Simulation summary

[HSE06] Ge vacancy near the GeO₂/Ge(001) interface, depth 3.5 Å in Ge (interface 1), site coordinated by 4 Ge (remark: one site in one model; one charge is only metastable; this method missed its lab check): vertical CTL (-4 → -3) referenced to the Ge VBM = 0.94 eV, structural relaxation energy after vertical charging, q = -4 to q = -3 = 0.07 eV, configuration coordinate displacement ΔQ for the -3/-4 transition = 2.7 amu^½ Å